{"formula": "Si0.5Ge0.5(100)-2×1 with one H saturating the dangling bond of each dimer atom", "case": "etch step (*Ge)2(*SiH)Ge• + HCl(g) → (*Ge)2(*SiH)GeCl + H(g) (the dangling bond taking Cl from HCl), 1.22 nm² surface cell", "xc": "transition-state theory on HSE06-D3(BJ)//r2SCAN+rVV10", "remark": "this method missed its lab check on barriers; one random arrangement of the alloy; semilocal DFT tends to lower or remove radicals' barriers", "log10 of the rate of crossing the barrier in s⁻¹ (from the gas at 1 Torr, per free site, 25 °C)": -8.9, "log10 of the rate of crossing the barrier in s⁻¹ (from the gas at 1 Torr, per free site, 250 °C)": -3.2, "log10 of the rate of crossing the barrier in s⁻¹ (from the gas at 1 Torr, per free site, 600 °C)": 0.0, "log10 of the rate constant of crossing the barrier in s⁻¹ (from the adsorbed state, 25 °C)": -3.9, "log10 of the rate constant of crossing the barrier in s⁻¹ (from the adsorbed state, 250 °C)": 3.5, "log10 of the rate constant of crossing the barrier in s⁻¹ (from the adsorbed state, 600 °C)": 7.6}
{"formula": "amorphous In-Ga oxide (In:Ga = 1:2)", "case": "O atom (bonded to 2 In and 1 Ga; 3.75 Å from the defect) at an O vacancy (charge +2; the missing O was bonded to 1 In and 2 Ga; nearest metals Ga at 2.4 Å, In at 2.5 Å, Ga at 2.5 Å, In at 3.1 Å and Ga at 3.6 Å)", "xc": "HSE06 on r2SCAN geometries", "remark": "such values missed their lab check; a learned potential made the glass; includes a lasting rearrangement of the glass", "quadrupole coupling C_Q of ¹⁷O [MHz]": 5.65}
{"formula": "HZO", "sg": "Pc", "case": "(W_Hf + V_Hf) complex, polar orthorhombic phase, Hf and Zr in alternate (001) planes, charge -1, spin 1/2, about C1 symmetry, nucleus: Hf with 7 O at 2.02 to 2.26 Å, 2.12 Å from the atom with the most spin", "xc": "PBEsol on HSE06 geometries", "remark": "this charge is never the stable one; the isotropic part lacks core polarization", "isotropic ¹⁷⁷Hf hyperfine coupling a [MHz]": -18.9, "axial ¹⁷⁷Hf hyperfine coupling b (A∥ = a + 2b) [MHz]": 1.20}
{"formula": "MoCl4* → MoCl3* + Cl* on Mo(321) precovered with 7.2 CO/nm²", "case": "surface cell area 1.11 nm²", "xc": "RPBE//rev-vdW-DF2", "remark": "the layer rearranges into a higher form than its reference, and a lower one may exist; only an estimate, as no saddle converged; further bonds break past the saddle", "activation barrier from the adsorbed reactant [eV]": 0.15, "energy of the transition state relative to the gas-phase reactant [eV]": -1.02, "energy of the transition state less that on the clean surface, both relative to the gas [eV]": 2.71}
{"formula": "amorphous In-Ga mixed oxide with a molar In-to-Ga ratio of 1:1", "case": "O atom (bonded to 2 In and 1 Ga; 2.69 Å from the defect) at an O vacancy holding one H (charge -1; as H on metal; the missing O was bonded to 2 In and 2 Ga; nearest metals Ga at 1.9 Å, In at 2.1 Å, In at 2.2 Å, Ga at 2.3 Å and Ga at 3.6 Å)", "xc": "HSE06 on r2SCAN geometries", "remark": "such values missed their lab check; a learned potential made the glass; metals trap two of the electrons, and in HSE06 such forms are almost never as stable as charge +1; the sign means little, as η is near 1", "quadrupole coupling C_Q of ¹⁷O [MHz]": 3.88}
{"formula": "hexagonal lanthanum oxide", "case": "point defect Ti_La, spin magnetic moments of 1 and 0 μB in charge states +2 and +1, respectively", "xc": "DD-r2SCAN", "remark": "the host also self-traps holes; from an extrapolated curve; such barriers missed their lab check, and real ones can be far lower", "classical capture barrier from the configuration-coordinate curves (hole capture at charge +1) [eV]": 0.00}
{"formula": "tetragonal Ti2CN", "sg": "I41/amd", "case": "bound Cl–vacancy pair, with the vacancy on the N site,", "xc": "RPBE on rescaled r2SCAN geometries", "remark": "not checked against measurements; the lowest interstitial has a host atom off its site, which may take a high barrier to reach; in the undisturbed crystal it would dissolve less, bind to vacancies much more strongly and perhaps move faster; the small cell strains the interstitial, raising its energy", "log10 of the vacancies per host atom needed to trap half of the Cl (100 °C)": -71.3, "log10 of the vacancies per host atom needed to trap half of the Cl (400 °C)": -39.4, "log10 of the vacancies per host atom needed to trap half of the Cl (800 °C)": -24.5}
{"formula": "an adlayer of NO on Al-terminated Ni2Al3(10-11)", "case": "1.21 nm² cell", "xc": "rev-vdW-DF2", "remark": "at best metastable in rev-vdW-DF2; lies above a mixture of thinner and denser layers in rev-vdW-DF2", "work function (8.3 per nm²) [eV]": 5.45, "mean Bader charge per adsorbate (8.3 per nm²) [e]": -2.46}
{"formula": "splitting of the silicon model compound SiH(SiH3)2-SiH3 at the Si-Si bond by the F⁻ anion in water", "case": "4 additional explicit water molecules, 1 M etchant, associative mechanism", "xc": "ωB97M-V/SMD//B3LYP-D4", "remark": "this method missed its lab check", "electronic energy of the reactant complex relative to the separated reactants [kJ/mol]": -34.8, "electronic energy of the first transition state relative to the separated reactants (Si-F forms) [kJ/mol]": -2.6, "electronic energy of the first intermediate relative to the separated reactants (adduct) [kJ/mol]": -5.3, "electronic energy of the second intermediate relative to the separated reactants (with the bond broken and a new group on the center) [kJ/mol]": 41.6, "electronic energy of the third intermediate relative to the separated reactants (with the bond broken and a new group on the center) [kJ/mol]": 50.7, "electronic energy of the fourth transition state relative to the separated reactants (H transfer) [kJ/mol]": 60.4}
{"formula": "a Si vacancy near the interface of HfO2 on Si(001)", "case": "3.1 Å into the Si from interface 1, the upper (001) face of Si against HfO2", "xc": "HISS", "remark": "one site in one model; a metastable level in HSE06; the same calculation in HSE06 missed its lab check", "transition level above valence band of Si (-1/-2) [eV]": 1.34}
{"formula": "Ge(111):H, one H on each top Ge atom, after substituting F for 0.8 H per nm²", "case": "1.25 nm² surface cell", "xc": "r2SCAN+rVV10", "mean Bader charge before the modification (surface Ge bonded to 1 F of the added atoms) [e]": 0.31, "mean Bader charge after the modification (surface Ge bonded to 1 F of the added atoms) [e]": 0.66, "mean length of the intact back bonds to Ge before the modification (surface Ge bonded to 1 F of the added atoms) [Å]": 2.438, "mean length of the intact back bonds to Ge after the modification (surface Ge bonded to 1 F of the added atoms) [Å]": 2.439}
{"formula": "bixbyite In2O3", "sg": "Ia-3", "case": "vanadium (V, which isn't a vacancy) on In's site, charge +1, spin 1/2, on the In site with 6 O at a mean 2.19 Å, about C2 symmetry", "xc": "PBEsol on HSE06 geometries", "net spin on all the In atoms [electrons]": 0.09, "net spin on all the O atoms [electrons]": 0.08, "net spin on all the V atoms [electrons]": 0.84}
{"formula": "cubic iridium", "sg": "Fm-3m", "case": "O_Ir–S_Ir defect pair, with both O and S off-center,, supercell size: 108 sites", "xc": "DFT-r2SCAN", "remark": "not checked against measurements; may include binding to the vacancies beside the guests; the two sharing one site, which wasn't tried, may be lower; only an order of magnitude, with no vibrational entropy", "log10 of the equilibrium pairing constant (the pairs' concentration over the product of the lone atoms', all per host atom, in dilute solution at 100 °C)": 12.8, "log10 of the equilibrium pairing constant (the pairs' concentration over the product of the lone atoms', all per host atom, in dilute solution at 400 °C)": 7.1}
{"formula": "reaction of the HF2⁻ anion with Si(OSiH3)(OH)2–OSiH3 (model compound for SiO2) that cleaves the Si–O linkage in water", "case": "2 additional explicit water molecules, 1 M etchant, associative mechanism", "xc": "B3LYP-D4/C-PCM", "remark": "this method missed its lab check", "Gibbs energy rise at 25 °C (between the two points that set ωB97M-V's barrier) [kJ/mol]": 53.9}
{"formula": "hydroxylated anatase TiO2(001), OH_t density = 4.7 nm⁻² (t = terminal)", "case": "reaction O-H* + TiF4 → O-TiF3* + HF (first ligand exchange), 1.28 nm² surface cell", "xc": "r2SCAN+rVV10", "length of the new Ti-O bond in the product [Å]": 1.87}
{"formula": "Si–Si bond of the Si cluster SiH2(OH)–SiH3 oxidized by aqueous H2O2 in the presence of F⁻", "case": "3 extra explicit H2O, preassociated etchant at 1 mol/L, multistep oxidation", "xc": "ωB97M-V/C-PCM//B3LYP-D4", "remark": "this method missed its lab check", "Gibbs energy of the reactant complex relative to the separated reactants (25 °C) [kJ/mol]": 11.3, "Gibbs energy of the first intermediate relative to the separated reactants (adduct, 25 °C) [kJ/mol]": 36.9, "Gibbs energy of the second transition state relative to the separated reactants (2 H transfers, 25 °C) [kJ/mol]": 48.8, "Gibbs energy of the second intermediate relative to the separated reactants (adduct, 25 °C) [kJ/mol]": 37.4, "Gibbs energy of the third transition state relative to the separated reactants (Si-O forms, Si-Si breaks, O-O breaks and H transfer, 25 °C) [kJ/mol]": 53.5, "Gibbs energy of the product complex relative to the separated reactants (25 °C) [kJ/mol]": -523.4}